Calculations on a (001) slab of lead fluoride (PbF3) (with a thickness of about 9 Å) with HISS yield a calculated energy band gap of 4.07 eV.

Calculations on a Ni substitutional on Co in tetragonal Ta-Co compound Ta2Co [I4/mcm, no. 140] (1/8 substitution) with r2SCAN meta-GGA yield a density of states N(E) averaged over approximately E_F ± 0.4 eV of 0.859 states/eV per atom.

With optPBE-vdW, we obtain for Gd2CuO4 [I4/mmm] a density of states N(E) averaged over approximately E_F ± 0.2 eV of 0.102 states/eV per atom, a spin polarisation near the Fermi level of 3.70 % and a maximum atom-resolved spin moment of 6.759 μB.

With optB88-vdW, we obtain for the (001) surface of La2CrO6 [C2/c] (12.0 Å film) (remark: doubtful: it includes the strain energy of another functional's geometry) a surface energy σ of 0.92 J m-2.

Calculations on a Bi substitutional on Te (next to 1 Be and 3 Zn) in trigonal beryllium mercury zinc telluride (Be2HgZnTe4) [P3m1, no. 156] (1/16 substitution) with r²SCAN+D3(BJ)-ATM+SOC (remark: doubtful: it includes the strain energy of another functional's geometry) yield a substitutional energy of 1.83 eV.

With HSE06 hybrid DFT, we obtain for cubic HfZr3Co4Ni4Zn4 [P-43m, no. 215] a density of states N(E) averaged over approximately E_F ± 0.4 eV of 0.556 states/eV per atom.

Calculations on tetragonal Sc-Rh-Ga compound Sc3RhGa2 [P4/mmm, no. 123] with DFT (PBEsol) yield a lowest zone-center optical phonon frequency (negative if imaginary) of 101.0 cm⁻¹.

With HSE06 hybrid DFT, we obtain for rhombohedral Mg-Y-Au-Zn compound MgYAu4Zn2 [R-3m, no. 166] a calculated energy band gap of 0.00 eV.

With DFT (PBEsol), we obtain for neutral P on the Se site (site 2 of 2) in triclinic Y6GeP2Se3 [P-1, no. 2] (36-atom host supercell) (remark: doubtful: it relaxed to a cell whose proportions differ from the given one's by over 8%) a density of states N(E) averaged over approximately E_F ± 0.4 eV of 0.263 states/eV per atom.

With DFT (PBEsol), we obtain for a (1 0 0)-oriented surface of tetragonal cerium copper silicide (CeCu2Si2) [I4/mmm, no. 139] (8.1 Å slab) a density of states N(E) averaged over approximately E_F ± 0.2 eV of 2.216 states/eV per atom.

Calculations on orthorhombic CdSiN2 [Pna21, no. 33] with HSE06 hybrid DFT yield a calculated energy band gap of 2.85 eV.

Calculations on Ga substituting for Zn in Ti2RuZn [P4/mmm] (1 in 8) with HSEsol yield a density of states N(E) averaged over approximately E_F ± 0.4 eV of 0.299 states/eV per atom.

Calculations on Bi substituting for Se (site 2 of 2) in Cu2Al2Se3Te [C2] (1 in 12) with HSE06 hybrid DFT yield a substitutional energy of 2.86 eV.

With HISS, we obtain for a free-standing 2D crystal of Nb2Mo3S7Se3 (remark: doubtful) an electron affinity of 5.90 eV.

Calculations on a (1 0 1)-oriented tetragonal Zr-Mn compound Zr4Mn surface [I4/m, no. 87] (8.9 Å slab) with vdW-DF-C09 yield a calculated energy band gap of 0.00 eV.

With DFT (PBEsol), we obtain for orthorhombic rubidium potassium platinum telluride (RbKPtTe2) [Imm2, no. 44] a calculated energy band gap of 0.83 eV.

Calculations on a (0 0 1)-oriented surface of orthorhombic lanthanum nickel germanide (LaNiGe2) [Cmcm, no. 63] (4.2 Å slab) with DFT (PBEsol) yield a surface energy σ of 1.31 J m-2.

With r2SCAN meta-GGA, we obtain for a (0 0 1)-oriented surface of monoclinic rubidium copper telluride (RbCuTe3) [C2/c, no. 15] (15.4 Å slab) an average nearest-neighbor distance of 2.835 Å, a film thickness t from the outermost nuclear positions of 14.49 Å and a minimum nearest-neighbour distance of 2.552 Å.

Calculations on trigonal Tl6AsPO8 [P3, no. 143] with TASK (remark: doubtful) yield an electron band mass of 0.51 m₀.

With PET-OMAD-S (machine-learned potential), we obtain for a (1 0 0)-oriented tetragonal Sr-Ag compound SrAg4 surface [I4/mmm, no. 139] (4.3 Å slab) a surface energy σ of 0.78 J m-2.

With HSE06 hybrid DFT, we obtain for a (11-20)-oriented rhombohedral HfTi3C2N2 surface [R3m, no. 160] (4.6 Å slab) a work function Φ of 3.46 eV.

With HSE06 hybrid DFT, we obtain for a (0 0 1)-oriented monoclinic Co-Ni compound CoNi2 surface [C2/c, no. 15] (12.0 Å slab) a density of states N(E) averaged over approximately E_F ± 0.2 eV of 0.270 states/eV per atom, a spin polarisation near the Fermi level of -8.87 % and a maximum atom-resolved spin moment of 2.124 μB.

With r2SCAN meta-GGA, we obtain for P substituting for N (site 3 of 4) in V2W3CN4 [Amm2] (1 in 20) a lattice parameter a of 2.790 Å, a b of 2.858 Å, a c-axis lattice parameter of 24.53 Å, a mean dopant–neighbour distance over the 6 closest atoms of 2.257 Å and a lattice volume change on a per-atom basis of 1.729 %.

Calculations on the (010) surface of BiIn2GaS6 [P21/m] (5.7 Å film) with HISS+SOC yield an electron affinity of 4.69 eV.

With HSE03, we obtain for a (0 1 0)-oriented surface of orthorhombic sodium oxide (NaO3) [Imm2, no. 44] (13.5 Å slab) a calculated energy band gap of 0.00 eV.

With DFT (PBEsol), we obtain for a (1 0 0)-oriented monoclinic Cu2Ge3O8 surface [C2/m, no. 12] (9.6 Å slab) (remark: not the ground state) an ionization energy of 6.26 eV.

With HSE06 hybrid DFT, we obtain for a (1 1 0)-oriented monoclinic V-Mo compound V4Mo5 surface [C2/m, no. 12] (7.4 Å slab) a calculated energy band gap of 0.00 eV.

Calculations on Cu2CdGeS2Te2 [Fmm2] with N12 (remark: doubtful) yield a calculated maximum gap around the Fermi energy of 0.214 eV.

With DFT (PBEsol), we obtain for the (11-20) surface of Co2Pd3Ni [P3m1] (3.9 Å film) a density of states N(E) averaged over approximately E_F ± 0.2 eV of 1.458 states/eV per atom, a spin polarisation near the Fermi level of -58.41 % and a maximum atom-resolved spin moment of 2.024 μB.

With sX-LDA, we obtain for a (11-20)-oriented rhombohedral HfTeH2 surface [R3m, no. 160] (5.3 Å slab) an electron affinity of 4.30 eV.

Calculations on ilmenite NiTiO3 with HSE06 hybrid DFT (remark: not the ground state) yield a maximum atom-resolved spin moment of 1.740 μB. Measurements on it find an ordered moment of 2.2 μB (trigonal, for Ni, 4.2 K).

With optPBE-vdW, we obtain for a (1 1 0)-oriented monoclinic Ta-Mo compound TaMo10 surface [C2/m, no. 12] (12.4 Å slab) a work function Φ of 4.21 eV.